DFT results

compound, space group, case, method, remark, result
ZnSr2O3, Immm, "V(O)^0 (next to 2 Zn), 30-atom cell, μ_i = μ_i(pure element)", DFT-HSE06, -, ΔE_f 4.41 eV
TaHf2SSe5, -, nanosheet, DFT-HSE06, doubtful, vacuum work function 4.89 eV
Zr2Mn2CGe2, I4/mmm, "V(C)^0, 35-atom cell, μ_i = μ_i(pure element)", DFT-r2SCAN, -, ΔE_f 0.74 eV
Ti2ZrHfN4, P4mm, "(110) face, slab thickness = 4.4 Å", DFT-PBEsol, -, vacuum work function 2.72 eV
RhPt2Ge4, C2/m, -, DFT-r2SCAN, -, formation energy per atom -0.43 eV per atom
SnTiZr2S2Se6, P1, -, MACE-MPA-0 (machine-learned potential), doubtful: it includes the strain energy of another functional's geometry, formation energy per atom -1.01 eV per atom
Al3PdTa2, P63/mmc, "V(Al)^0, supercell of 36 atoms", DFT-HSE06, -, mean density of states in a window of roughly ±0.4 eV centred on E_F 0.377 states/eV per atom
Sn3SeTe2, P-3m1, "S(Se), substituted fraction x = 1/4", DFT-r2SCAN, "doubtful: the cells may differ in a second way, such as a distortion that only some of them made, so their differences needn't come from the stated change", substitutional energy -0.12 eV